DFT results

Task: estimate the optB88-vdW result for tetragonal AlGaNP (space group P-4m2).
Answer: calculated VBM–CBM gap 0.00 eV

Task: estimate the AM05 result for orthorhombic magnesium indate (space group Cmcm).
Answer: calculated VBM–CBM gap 1.46 eV

Q: What does DFT (r2SCAN) give for MgCd2S2Te (space group P3m1) (at 6 GPa)?
A: The calculated VBM–CBM gap is 0.64 eV.

Q: What does hybrid DFT (HSE06) give for tetragonal Al4P3Sb (space group I-42m)?
A: The calculated VBM–CBM gap is 1.73 eV.